When alpha-tantalum hemicarbide (P-3m1, No. 164) (biaxial ε∥ = +2%, (0001) plane) is calculated with PBEsol, the strain perpendicular to the (0001) plane is -1.085 %.

When AlInZn₃O₆ (R3m, No. 160) (biaxial ε∥ = +2%, (0001) plane) is calculated with PBE, the strain perpendicular to the (0001) plane is -1.645 %.

We ran PBE on AlGaInN₃ (P3m1, No. 156) (biaxial ε∥ = -0.75%, (0001) plane) and found that its strain perpendicular to the (0001) plane is 0.343 %.

When Al₅BN₆ (R3, No. 146) (biaxial ε∥ = -0.5%, (0001) plane) is calculated with PBEsol, the strain perpendicular to the (0001) plane is 0.308 %.

When Zr2Ti2CN3 (R-3m) (+0.75% biaxial strain in the (0001) plane) is calculated with r2SCAN, the strain perpendicular to the (0001) plane is -0.507 %.

We ran r2SCAN on delafossite copper tantalum nitride (R-3m, No. 166) (biaxial ε∥ = +2.4%, (0001) plane) and found that its strain perpendicular to the (0001) plane is -1.225 %.

When magnesium sulfide (P6₃mc, No. 186) (biaxial ε∥ = -3%, (0001) plane) is calculated with PBEsol, the strain perpendicular to the (0001) plane is 2.586 %.

When AlGa₂P₃ (P3m1, No. 156) (biaxial ε∥ = +1.2%, (0001) plane) is calculated with PBEsol, the strain perpendicular to the (0001) plane is -0.576 %.

We ran PBEsol on Cd₂CaP₂ (P-3m1, No. 164) (biaxial ε∥ = +2%, (0001) plane) and found that its strain perpendicular to the (0001) plane is -1.369 %.

When VMoS₃Se (P3m1, No. 156) (biaxial ε∥ = -3.6%, (0001) plane) is calculated with PBE+D3(BJ), the strain perpendicular to the (0001) plane is 1.620 %.

When InGaSe2 (R3m) (+1% biaxial strain in the (0001) plane) is calculated with PBE+D3(BJ), the strain perpendicular to the (0001) plane is -0.693 %.

We ran PBEsol on Sn₄GeSi₃ (R3m, No. 160) (biaxial ε∥ = +1%, (0001) plane) and found that its strain perpendicular to the (0001) plane is -0.597 %.

We ran PBE+D3(BJ) on Bi₄S₃Te₃ (R3m, No. 160) (biaxial ε∥ = +1%, (0001) plane) and found that its strain perpendicular to the (0001) plane is -1.135 %.

When iron(III) sulfide (R-3c, No. 167) (biaxial ε∥ = +0.8%, (0001) plane) is calculated with PBE, the strain perpendicular to the (0001) plane is -0.689 %.

When WMoS3Se (P3m1) (-1.2% biaxial strain in the (0001) plane) is calculated with r2SCAN+D3(BJ), the strain perpendicular to the (0001) plane is 0.484 %.

We ran PBE on delta-tungsten mononitride (P-6m2, No. 187) (biaxial ε∥ = +2.4%, (0001) plane) and found that its strain perpendicular to the (0001) plane is -1.768 %.